Simulation summary

[r²SCAN] HfTe [P-6m2]: average DOS within approximately ±0.4 eV of the Fermi level = 0.181 states/eV per atom
[HSE] Mo2Ir3Rh3 [P-6m2]: average DOS within approximately ±0.4 eV of the Fermi level = 0.577 states/eV per atom